Formula & Space group & Case & Method & Remark & Energy difference ΔE with respect to the C2/c phase [meV per atom] \\
\hline
AsS & No. 194 & - & PBEsol+D3(BJ) & doubtful: it includes the strain energy of another functional's geometry & 138.0 \\
monoclinic AgSbS$_{2}$ & No. 15 & started as C2 & PET-OMat-S (machine-learned potential) & - & -0.350 \\